We ran r²SCAN+SOC on ZrTaPtGe2 (Cm, No. 8) (remark: doubtful: it includes the strain energy of another functional's geometry) and found that its energy of mixing ΔE_mix (reference states: Zr2PtGe2 and Ta2PtGe2, both in space group C2/m) is 27.47 meV/atom.